First-principles data

Ir3La2Ge5 in Ibam / r²SCAN / interband imaginary permittivity ε″ at 3 eV: 13 / interband imaginary permittivity ε″ at 5 eV: 11
LaNi2Cu4 in I4/mmm / r²SCAN / interband imaginary permittivity ε″ at 3 eV: 15 / interband imaginary permittivity ε″ at 5 eV: 7.1
NiMg3Ca in Cmmm / r²SCAN / interband imaginary permittivity ε″ at 0.5 eV: 77 / interband imaginary permittivity ε″ at 0.75 eV: 39 / interband imaginary permittivity ε″ at 1 eV: 29 / interband imaginary permittivity ε″ at 1.25 eV: 19 / interband imaginary permittivity ε″ at 1.5 eV: 17 / interband imaginary permittivity ε″ at 2 eV: 15
Zn3PtLa2Ge4 in P-4m2 / r²SCAN / interband imaginary permittivity ε″ at 0.5 eV: 58 / interband imaginary permittivity ε″ at 0.75 eV: 40 / interband imaginary permittivity ε″ at 1 eV: 34 / interband imaginary permittivity ε″ at 1.25 eV: 36 / interband imaginary permittivity ε″ at 1.5 eV: 31 / interband imaginary permittivity ε″ at 2 eV: 24
ZnIr4Nb5 in P4/mmm / r²SCAN / interband imaginary permittivity ε″ at 3 eV: 24 / interband imaginary permittivity ε″ at 5 eV: 13
W4Zr9B in P63/mmc / r²SCAN / interband imaginary permittivity ε″ at 3 eV: 18 / interband imaginary permittivity ε″ at 5 eV: 10
Zn2PtSr in Pnma / r²SCAN / interband imaginary permittivity ε″ at 0.5 eV: 53 / interband imaginary permittivity ε″ at 0.75 eV: 36 / interband imaginary permittivity ε″ at 1 eV: 25 / interband imaginary permittivity ε″ at 1.25 eV: 27 / interband imaginary permittivity ε″ at 1.5 eV: 22 / interband imaginary permittivity ε″ at 2 eV: 16
AlCo2U2 in P4/mbm / r²SCAN / interband imaginary permittivity ε″ at 3 eV: 19 / interband imaginary permittivity ε″ at 5 eV: 11
Li2IrSi3 in P63/mmc / r²SCAN / interband imaginary permittivity ε″ at 3 eV: 19 / interband imaginary permittivity ε″ at 5 eV: 10
Rh3YbB2 in P6/mmm / r²SCAN / interband imaginary permittivity ε″ at 3 eV: 12 / interband imaginary permittivity ε″ at 5 eV: 6.8
AlGa2Pd2Ba in Cmcm / r²SCAN / interband imaginary permittivity ε″ at 3 eV: 11 / interband imaginary permittivity ε″ at 5 eV: 6.0
Mn7Co in Im-3m / r²SCAN / interband imaginary permittivity ε″ at 3 eV: 13 / interband imaginary permittivity ε″ at 5 eV: 8.6
Al4Zn2Ag5 in C2/m / r²SCAN / interband imaginary permittivity ε″ at 0.5 eV: 89 / interband imaginary permittivity ε″ at 0.75 eV: 56 / interband imaginary permittivity ε″ at 1 eV: 49 / interband imaginary permittivity ε″ at 1.25 eV: 33 / interband imaginary permittivity ε″ at 1.5 eV: 27 / interband imaginary permittivity ε″ at 2 eV: 28
ZnNbHf2 in P4/mmm / r²SCAN / interband imaginary permittivity ε″ at 0.5 eV: 67 / interband imaginary permittivity ε″ at 0.75 eV: 38 / interband imaginary permittivity ε″ at 1 eV: 36 / interband imaginary permittivity ε″ at 1.25 eV: 21 / interband imaginary permittivity ε″ at 1.5 eV: 14 / interband imaginary permittivity ε″ at 2 eV: 16
GaAuLa in Imm2 / r²SCAN / interband imaginary permittivity ε″ at 3 eV: 10 / interband imaginary permittivity ε″ at 5 eV: 7.8
Rh2LaSb in Pnma / r²SCAN / interband imaginary permittivity ε″ at 3 eV: 13 / interband imaginary permittivity ε″ at 5 eV: 8.5